Simulation summary

crystal; space group; functional; remark; magnetic moment per atom [μ_B/atom]; expt.
Ag2Fe3O2F7; P4/mmm; r2SCAN+U; -; 0.00; -
AgLaOS; P4/nmm; HSE06; -; 0.00; -
MgRu2Si2; I4/mmm; PBE; -; 0.00; -
Rb3Bi3O8; P-3m1; r2SCAN; -; 0.00; -
ε-iron monosilicide; P213; r2SCAN; the magnetic order is undecided; 0.00; FeSi (phase not stated): saturation moment per atom = 0.1 μB (5 K, disordered alloy, per Fe atom, magnetisation measurements)
CrUO6; C2/c; r2SCAN+U; -; 0.00; -
TiNiH; P4/mmm; r2SCAN; -; 0.42; -
Pb4MnTe5; R-3m; r2SCAN; -; 0.00; -
PdAu2Ga6; P-3m1; r2SCAN; -; 0.00; -
Cs2Co2O5; Pmma; r2SCAN+U; -; 0.00; -
KCrMoF7; P21/m; PBE; -; 0.00; -
Cr(OH)S; I41md; PBE; -; 0.00; -